## HfO2 (Pca21), -2% uniaxial strain along [100]
PBEsol results
distance from Hf to its farthest first-shell neighbor: 2.210 Å
mean lateral strain ε_lat: 0.548 %